gaseous SH(OEt), name: ethoxohydridosulfur / binary-encounter-Bethe (BEB) theory on Hartree-Fock orbitals with an ωB97M-V threshold (remark: not checked against measurements) / total electron-impact ionization cross section at 70 eV 10.4 Å² / total electron-impact ionization cross section at 100 eV 10.2 Å² / total electron-impact ionization cross section at 200 eV 8.15 Å² / total electron-impact ionization cross section at 500 eV 4.81 Å² / total electron-impact ionization cross section at 1000 eV 2.92 Å²
gaseous GaMe3(CO), name: carbonyltrimethylgallium / binary-encounter-Bethe (BEB) theory on Hartree-Fock orbitals with an ωB97M-V threshold (remark: not checked against measurements) / total electron-impact ionization cross section at 70 eV 14.8 Å² / total electron-impact ionization cross section at 100 eV 14.6 Å² / total electron-impact ionization cross section at 200 eV 11.8 Å² / total electron-impact ionization cross section at 500 eV 7.14 Å² / total electron-impact ionization cross section at 1000 eV 4.43 Å²
gaseous Mo(PF3)4, name: tetrakis(trifluorophosphine)molybdenum / binary-encounter-Bethe (BEB) theory on Hartree-Fock orbitals with an ωB97M-V threshold (remark: not checked against measurements; Hartree-Fock's electronic state may differ from DFT's) / total electron-impact ionization cross section at 70 eV 23.1 Å² / total electron-impact ionization cross section at 100 eV 24.5 Å² / total electron-impact ionization cross section at 200 eV 22.1 Å² / total electron-impact ionization cross section at 500 eV 14.5 Å² / total electron-impact ionization cross section at 1000 eV 9.17 Å²
gaseous MoO2Br, name: bromodioxomolybdenum / binary-encounter-Bethe (BEB) theory on Hartree-Fock orbitals with an ωB97M-V threshold (remark: not checked against measurements; Hartree-Fock's electronic state may differ from DFT's) / total electron-impact ionization cross section at 70 eV 9.78 Å² / total electron-impact ionization cross section at 100 eV 9.73 Å² / total electron-impact ionization cross section at 200 eV 8.02 Å² / total electron-impact ionization cross section at 500 eV 4.87 Å² / total electron-impact ionization cross section at 1000 eV 3.00 Å²
gaseous SnClI3, name: chlorotriiodotin / binary-encounter-Bethe (BEB) theory on Hartree-Fock orbitals with an ωB97M-V threshold (remark: not checked against measurements) / total electron-impact ionization cross section at 70 eV 20.8 Å² / total electron-impact ionization cross section at 100 eV 19.1 Å² / total electron-impact ionization cross section at 200 eV 13.9 Å² / total electron-impact ionization cross section at 500 eV 7.66 Å² / total electron-impact ionization cross section at 1000 eV 4.52 Å²
gaseous BMe2(SMe), name: (methanethiolato)dimethylborane / binary-encounter-Bethe (BEB) theory on Hartree-Fock orbitals with an ωB97M-V threshold (remark: not checked against measurements) / total electron-impact ionization cross section at 70 eV 14.2 Å² / total electron-impact ionization cross section at 100 eV 13.6 Å² / total electron-impact ionization cross section at 200 eV 10.6 Å² / total electron-impact ionization cross section at 500 eV 6.07 Å² / total electron-impact ionization cross section at 1000 eV 3.65 Å²
gaseous MoF3Cl, name: chlorotrifluoromolybdenum / binary-encounter-Bethe (BEB) theory on Hartree-Fock orbitals with an ωB97M-V threshold (remark: not checked against measurements; Hartree-Fock's electronic state may differ from DFT's) / total electron-impact ionization cross section at 70 eV 8.96 Å² / total electron-impact ionization cross section at 100 eV 9.33 Å² / total electron-impact ionization cross section at 200 eV 8.22 Å² / total electron-impact ionization cross section at 500 eV 5.26 Å² / total electron-impact ionization cross section at 1000 eV 3.31 Å²
gaseous CClI3, name: chlorotriiodomethane / binary-encounter-Bethe (BEB) theory on Hartree-Fock orbitals with an ωB97M-V threshold (remark: not checked against measurements) / total electron-impact ionization cross section at 70 eV 19.6 Å² / total electron-impact ionization cross section at 100 eV 18.1 Å² / total electron-impact ionization cross section at 200 eV 13.4 Å² / total electron-impact ionization cross section at 500 eV 7.41 Å² / total electron-impact ionization cross section at 1000 eV 4.39 Å²